Within hybrid DFT (HSE06), Ti2ZnN [Cmcm] is found to have a DOS near E_F (about ±0.4 eV) of 0.386 states/eV per atom.
Within DFT (LDA), InAl6Sb3As4 [C2/m] (2 GPa) is found to have an average volume per atom of 19.9 Å3/atom.